First-principles data

Within DFT-r2SCAN, Ti6GeSb2 (#189) is found to have a mean Bader charge (Ti) of 1.01 e, a mean Bader charge (Ge) of -2.28 e and a mean Bader charge (Sb) of -1.89 e.
AgGaO(SO4) (#15) was studied in DFT-r2SCAN, where its energy above hull equals 73 meV/atom, its cohesive energy equals 4.22 eV/atom and its density equals 5.16 g/cm³.
Within r2SCAN+rVV10, AgCu2AsTe4 (#121) is found to have an electrons per atom (filled shells, As 4p) of 3.1, a band centre from the Fermi level (filled shells, As 4p) of -4.84 eV, an electrons per atom (filled shells, Te 5s) of 1.8, a band centre from the Fermi level (filled shells, Te 5s) of -11.66 eV, an electrons per atom (filled shells, Te 5p) of 4.4 and a band centre from the Fermi level (filled shells, Te 5p) of -3.31 eV.
Y4Bi3 (I-43d) was studied in r2SCAN+rVV10, where its formation energy equals -0.96 eV/atom.
RuPd12Pt3 (P4/mmm) was studied in DFT-r2SCAN, where its site moments (Ru) equals 2.33 μB.
MnMoO4 (#82) was studied in r2SCAN+U+rVV10 shifted to the HSE06 gap, where its onset of direct absorption at 10 per μm equals 4.63 eV, its direct absorption at 589 nm equals 0.00 per μm and its efficiency of an ideal solar cell 0.5 μm thick by direct absorption equals 0.0 %.
C14H8AgN3O3 (#2) was studied in r2SCAN+rVV10, where its elastic constant (C24) equals 2.0 GPa, its elastic constant (C25) equals 0.7 GPa, its elastic constant (C26) equals 3.9 GPa, its elastic constant (C34) equals -2.4 GPa, its elastic constant (C35) equals -7.8 GPa and its elastic constant (C36) equals -1.6 GPa.
Within DFT-r2SCAN, Pd2GaAl8 (#12) is found to have a nearest neighbours (Al–Al) of 2.43 Å, a nearest neighbours (Ga–Al) of 2.56 Å and a nearest neighbours (Pd–Al) of 2.57 Å.